Simulation summary

orthorhombic InAg$_3$(100) surface in Pmmn, 9.4 Å thick layer by DFT (r2SCAN) => nearest-neighbor distance averaged over all atoms 2.929 Å, slab thickness between the outermost nuclei 7.572 Å, shortest interatomic contact 2.909 Å
PdGeBi in C2/m, (100) surface, 8.8 Å film by DFT (r2SCAN) => nearest-neighbor distance averaged over all atoms 2.614 Å, slab thickness between the outermost nuclei 6.349 Å, shortest interatomic contact 2.506 Å
Ti6RuFe in I4/mmm, (100) surface, 4.2 Å film by DFT (r2SCAN) => nearest-neighbor distance averaged over all atoms 2.463 Å, slab thickness between the outermost nuclei 2.156 Å, shortest interatomic contact 2.339 Å
CuPdSr$_3$, (010) thin film, thickness ≈ 8 Å, indices referred to the ordered cell, Ba substituted for the outermost Sr by DFT-PBEsol => nearest-neighbor distance averaged over all atoms 2.830 Å, out-of-plane distance between the outermost atoms 6.920 Å, minimum distance d$_{min}$ from a substitution site to any atom in the rest of the slab 2.940 Å
Rh$_4$RuHf$_5$, (110) thin film, thickness ~9 Å, Cu replacing the outermost Rh atoms by DFT-PBEsol => nearest-neighbor distance averaged over all atoms 2.670 Å, out-of-plane distance between the outermost atoms 7.206 Å, minimum distance d$_{min}$ from a substitution site to any atom in the rest of the slab 2.691 Å
Al3BNP3 in Cm, (010) surface, 5.2 Å film by hybrid DFT (HSE06) => nearest-neighbor distance averaged over all atoms 1.941 Å, slab thickness between the outermost nuclei 4.339 Å, shortest interatomic contact 1.411 Å
tetragonal ordered W$_{0.5}$Mo$_{0.5}$GeSi(110) surface in P4/mmm, 6.9 Å thick layer by DFT (r2SCAN) => nearest-neighbor distance averaged over all atoms 2.542 Å, slab thickness between the outermost nuclei 4.796 Å, shortest interatomic contact 2.452 Å
tetragonal ScYMg(100) surface in P4/nmm, 5.0 Å thick layer by DFT (r2SCAN) => nearest-neighbor distance averaged over all atoms 3.179 Å, slab thickness between the outermost nuclei 3.440 Å, shortest interatomic contact 3.054 Å
hexagonal Ga$_3$IrMg$_3$Ge$_2$(10-10) surface in P-62m, 17.7 Å thick layer by DFT (r2SCAN) => nearest-neighbor distance averaged over all atoms 2.610 Å, slab thickness between the outermost nuclei 16.03 Å, shortest interatomic contact 2.533 Å
tetragonal Zn$_3$CoTi$_4$(110) surface in P4/mmm, 4.3 Å thick layer by DFT-PBEsol => nearest-neighbor distance averaged over all atoms 2.512 Å, slab thickness between the outermost nuclei 2.900 Å, shortest interatomic contact 2.293 Å
monoclinic ordered Hf$_{0.5}$Zr$_{0.5}$O$_2$(010) surface in Pc, 5.0 Å thick layer by DFT-PBEsol => nearest-neighbor distance averaged over all atoms 1.999 Å, slab thickness between the outermost nuclei 4.186 Å, shortest interatomic contact 1.950 Å
tetragonal InZnAu$_4$Sr(100) surface in I-4m2, 7.1 Å thick layer by DFT (r2SCAN) => nearest-neighbor distance averaged over all atoms 2.782 Å, slab thickness between the outermost nuclei 5.836 Å, shortest interatomic contact 2.695 Å